{"formula": "SrPbPI", "sg": "Pmm2", "xc": "HSE06@PBE", "calculated band gap E_g [eV]": 0.61}
{"formula": "Pb2SnTiO6", "sg": "Pmm2", "xc": "GGA-PBEsol", "remark": "doubtful", "hole eff. mass (directional harmonic avg.) [m_e]": 0.541}